Simulation summary

When cubic Ni2CuSn [No. 216] (at 6 GPa) is calculated with GGA-PBE, the density of electronic states g(E) within roughly 0.2 eV on either side of the Fermi level is 0.548 states/eV per atom and the average vF is 6.230 10⁵ m/s.